Calculated properties

At the r2SCAN level, Ba2HgS3 [Pnma] shows an atomic volume of 28.5 Å³ per atom.